DFT results

1. H-passivated 2×1 Si(100) surface with each dimer atom capped by a single H, one impact of a neutral 50 eV Ar atom, incident along the normal, on a line that passes 1.92 Å from Si 1.2 Å below the top and 0.14 Å from Si 2.5 Å below the top, slab at 0 K: r2SCAN molecular dynamics (remark: one trajectory, not a mean) projectile–H distance of closest approach 2.74 Å, projectile–Si distance of closest approach 1.38 Å, energy of the most energetic Si recoil in the target 36.47 eV, energy of the most energetic H recoil in the target 0.09 eV